Formula  Space group  System  Method  WF [eV]
PdPtSe$_{2}$Te$_{2}$(0 1 0)  P2$_{1}$/c  16.3 Å thin film  DFT (PBEsol)  4.88
RhSn$_{2}$(1 0 1)  I4/mcm  10.6 Å thin film  DFT (PBEsol)  4.44
AgNi$_{2}$Sn  -  thin (100)-oriented layer, ~9 Å thick ({0001} of the parent hexagonal lattice), outermost Sn replaced by Ge  HSE06 hybrid DFT  4.60
IrRh$_{3}$(1 1 0)  Pmmm  4.4 Å thin film  r2SCAN+SOC  5.28